Compound & Symmetry & Case & Functional & Cell spin magnetic moment [μB] & Maximum local spin moment [μB] \\
\hline
aluminium nitride & Fm-3m & Mo at the Al position, 1 in 27 & PBEsol & 3 & 1.628 \\